cubic perovskite BaMoO3 (space group Pm-3m), neutral Ba-on-Mo antisite, 35-atom cell, from the pure elements by PET-MAD-S 1.6 (machine-learned potential) → defect formation enthalpy ΔHf 1.37 eV
SnBi (space group Cmce) by PBE+D3 (remark: doubtful: it includes the strain energy of another functional's geometry) → E_form 0.03 eV per atom
semi-Heusler copper manganese antimonide, Bi replacing Sb, 1-in-8 replacement by GGA-PBEsol (remark: not the ground state) → N(E) within ~0.4 eV of EF 0.531 states/eV per atom, electron spin polarization in an energy window around EF -34.09 %, net spin magnetic moment per cell 33.98 μ_B, highest spin moment of any atom 3.808 μ_B
tetragonal rutile tin(IV) oxide by GLLB-SC → calculated bandgap energy 3.14 eV; vs experimental value: band gap = 3.6 eV (bulk)
rhombohedral BiFeO3 (space group R3c), neutral Bi vacancy, 30-atom cell by r2SCAN meta-GGA → average outward breathing displacement of the defect's nearest neighbours 0.261 Å, largest atomic shift in the host crystal 0.344 Å
titanium ruthenium vanadium oxide TiRuV2O6 (space group R3) by revPBE → N(E) within ~0.4 eV of EF 0.471 states/eV per atom, electron spin polarization in an energy window around EF 78.84 %, highest spin moment of any atom 1.726 μ_B
ordered Hf0.25Ti0.75O2 (space group Cm), Nb replacing Ti (site 1 of 3), 16.7% Nb doping by GGA-PBEsol (remark: doubtful) → net spin magnetic moment per cell 0.073 μ_B, highest spin moment of any atom 0.018 μ_B
copper monoxide(101) surface (space group P42/mmc), t_film = 7.7 Å by PBE+U → N(E) within ~0.2 eV of EF 0.635 states/eV per atom
K4Ag2AsP (space group Amm2) by HSE06+D3(BJ) (remark: doubtful: it includes the strain energy of another functional's geometry) → K2AgAs–K2AgP mixing energy (Cmcm endmembers as reference) 1.036 meV atom⁻¹
Nb2CIn MAX phase (space group P63/mmc), W replacing Nb, 1-in-16 replacement by WC → N(E) within ~0.4 eV of EF 0.454 states/eV per atom
AlB3P4 (space group P-43m) by PET-OMAD-S+D3(BJ) (machine-learned potential) → V/N 13.4 Å3/atom
intermetallic TiAl2, (001)-cut slab, thickness ≈ 12 Å, Ge substituted for the outermost Al by GGA-PBE → work function 3.65 eV